{"formula": "Cd2HgZn2S5", "sg": "Cm", "xc": "PET-MAD-S 1.6 (machine-learned potential)", "shear modulus (Hill average) [GPa]": 20.80, "Young's modulus (Hill average) [GPa]": 56.30}
{"formula": "ZnHg3Te4", "sg": "P-4m2", "xc": "PET-OMAD-S (machine-learned potential)", "shear modulus (Hill average) [GPa]": 14.25, "Young's modulus (Hill average) [GPa]": 38.43, "elastic constant C11 [GPa]": 65.33, "elastic constant C12 [GPa]": 24.83, "elastic constant C13 [GPa]": 36.47, "elastic constant C33 [GPa]": 55.51}
{"formula": "zinc-blende cadmium selenide", "xc": "LDA", "shear modulus (Hill average) [GPa]": 16.27, "Young's modulus (Hill average) [GPa]": 44.64, "energy relative to the wurtzite structure [meV/atom]": -1.80, "experimental value": "CdSe (F-43m): Young's modulus = 53 GPa (film, on GaSb (211)B substrate, nanoindentation); CdSe (P63mc): shear modulus = 15.3 GPa"}
{"formula": "Sr4SeS3", "sg": "Pm-3m", "xc": "MACE-MPA-0 (machine-learned potential)", "shear modulus (Hill average) [GPa]": 30.94, "Young's modulus (Hill average) [GPa]": 75.73, "elastic constant C11 [GPa]": 100.9, "elastic constant C12 [GPa]": 18.10, "elastic constant C44 [GPa]": 25.42, "Poisson's ratio (Hill average)": 0.224}